Computed values

When monoclinic BaOs2O8 (space group C2/m) is calculated with r2SCAN+rVV10 shifted to the HSE06 gap, the static refractive index n(0) is 2.17, the ε∞ is 4.73, the real refractive index (589 nm) is 2.22, the long-wavelength birefringence is 0.183, the optical anisotropy Δn (589 nm) is 0.164 and the photon energy at which the direct absorption coefficient reaches 1 μm⁻¹ is 1.72 eV.